The (110) surface of Ag2Pm3 (P4/mmm) was studied in r²SCAN, where its surface energy σ equals 0.91 J/m^2. Within r2SCAN with spin-orbit coupling in second variation, V5MnTe6 (P-31m) is found to have an orbital contribution μL to the moment of the most magnetic atom in r²SCAN of 0.021 μB. Ru3TiB2 (Pm) was studied in r²SCAN, where its mass per unit volume equals 9.05 g cm⁻³, its decomposition energy ΔEd (compound minus competing phases) equals -8 meV/atom, its E_coh equals 6.56 eV per atom and its N(EF) equals 0.23 per eV per atom. Cu3Ru3Ti4 (Pnma) was studied in r²SCAN, where its mass per unit volume equals 8.30 g cm⁻³, its decomposition energy ΔEd (compound minus competing phases) equals 12 meV/atom, its E_coh equals 5.46 eV per atom and its N(EF) equals 0.32 per eV per atom. Within r2SCAN+U, Fe2Ca3Si4O14 (C2/c) is found to have a net magnetic moment μ of 0.00 μB per atom. Within r2SCAN+U, Cu3Na3O4 (C2/m) is found to have a rigidity modulus of 40 GPa and a modulus of elasticity of 102 GPa. AlBiO3 (P21) was studied in r²SCAN, where its net magnetic moment μ equals 0.00 μB per atom. Na4TiO4 (P-1) was studied in r2SCANh, where its cell volume per atom equals 13.8 Å3/atom. Mn2Ge (P63/mmc) was studied in r²SCAN, where its formation energy from the elements equals -0.15 eV per atom. CdLiNaGe (Pnma) (start: HSE06) was studied in G₀W₀@HSE06 with spin-orbit coupling, where its energy margin of the topological classification (G0W0) equals 0.05 eV, its signed inversion gap at the G0W0 level (negative when bands are inverted) equals -0.05 eV and its lasting inversion energy from one-shot GW equals -0.05 eV. Within r2SCAN+rVV10, SbB2CO6 (P1) is found to have a mass per unit volume of 3.32 g cm⁻³, a decomposition energy ΔEd (compound minus competing phases) of 79 meV/atom, an E_coh of 5.92 eV per atom and a N(EF) of 0.04 per eV per atom. Within r²SCAN, RuCu2O3 (C2/m) is found to have a formation energy from the elements of -0.77 eV per atom.